Simulation summary

Crystal & Symmetry & Case & Functional & Remark & Result \\
\hline
AlGaCu & F-43m, No. 216 & neutral copper monovacancy (V(Cu)), 24-atom cell & r²SCAN & - & density of states within about 0.4 eV of the Fermi energy 0.291 states/eV per atom \\
ZrTiSi4 & F222 & neutral B interstitial, 36-atom cell & GGA-PBEsol & - & density of states within about 0.4 eV of the Fermi energy 0.288 states/eV per atom \\
InAlPSb & P3m1 & Ge substituting for P, 1 in 9 & GGA-PBE & doubtful: the average over energy may be far from the value at the Fermi level itself, and can even change the other way & density of states within about 0.4 eV of the Fermi energy 0.115 states/eV per atom \\
erlichmanite (osmium disulfide) & - & - & r²SCAN & doubtful: the average over energy may be far from the value at the Fermi level itself, and can even change the other way & density of states within about 0.4 eV of the Fermi energy 0.036 states/eV per atom \\
NiMnLi2O4 & I-4m2, No. 119 & - & GGA-PBEsol & - & density of states within about 0.4 eV of the Fermi energy 0.272 states/eV per atom; electron spin polarization in an energy window around EF 25.59 %; maximum atom-resolved spin moment 3.270 Bohr magnetons \\
Pt2Mo-type Ni2V & - & - & MS2 & - & density of states within about 0.4 eV of the Fermi energy 0.802 states/eV per atom \\
ordered NiAl0.5In2.5 & P2/m, No. 10 & - & vdW-DF-cx & - & density of states within about 0.4 eV of the Fermi energy 0.426 states/eV per atom \\
Ni4AgCuSn2 & P4/mmm & - & r²SCAN & - & density of states within about 0.4 eV of the Fermi energy 0.517 states/eV per atom \\
tantalum disulfide & - & isolated sheet & optB88-vdW & - & density of states within about 0.4 eV of the Fermi energy 0.472 states/eV per atom \\
germanium triphosphide & R-3m, No. 166 & - & BLYP & - & density of states within about 0.4 eV of the Fermi energy 0.208 states/eV per atom \\
WHfO4 & P4/mmm, No. 123 & lanthanum dopant on a hafnium site (La(Hf)), 1 in 4 & r²SCAN & - & density of states within about 0.4 eV of the Fermi energy 0.488 states/eV per atom \\
hexagonal tungsten carbide & P-6m2, No. 187 & - & GGA-PBEsol & - & density of states within about 0.4 eV of the Fermi energy 0.157 states/eV per atom \\
HfZrMo4 & F-43m & neutral Zr vacancy, 24-atom cell & LAK & - & density of states within about 0.4 eV of the Fermi energy 0.706 states/eV per atom \\
IrWO4 & P-421m, No. 113 & niobium dopant on a tungsten site (Nb(W)), 25% Nb & WC & - & density of states within about 0.4 eV of the Fermi energy 0.410 states/eV per atom \\
α-titanium trichloride & R-3, No. 148 & tin dopant on a titanium site (Sn(Ti)), 12.5% Sn & rev-vdW-DF2 & - & density of states within about 0.4 eV of the Fermi energy 0.542 states/eV per atom; electron spin polarization in an energy window around EF 86.91 %; net μ_spin per cell 6 Bohr magnetons; maximum atom-resolved spin moment 0.815 Bohr magnetons \\
MnP-type palladium monosilicide & - & neutral native palladium interstitial (Pd(i)), 32-atom cell & LAK & - & density of states within about 0.4 eV of the Fermi energy 0.253 states/eV per atom \\